Within r2SCAN, the coincidence interface of B20 CoSi(001) with Ti(0001) (matched at 6:15 surface cells, rotated by 0°, Ti strained by 3.4% and -0.5%) (remark: an idealized interface; the partner is strained, as a thick film wouldn't be; the partner has distorted; the interface was relaxed in a higher electronic state) is found to have a minimum interfacial Co-Ti distance of 2.24 angstrom and a minimum interfacial Si-Ti distance of 2.48 angstrom.